Pb2SeTe, freestanding sheet, at the lattice parameters of Sn2SeTe / GW (G₀W₀@r2SCAN) / share of 589 nm light that the free film absorbs 5.824 % / share of 193 nm light that the free film absorbs 8.317 %
Mo2S2SeTe, freestanding sheet, isotropic in-plane strain of +2.4% / HSE06 hybrid DFT (remark: doubtful: two programs disagree under PBEsol) / share of 589 nm light that the free film absorbs 4.420 % / share of 193 nm light that the free film absorbs 13.69 %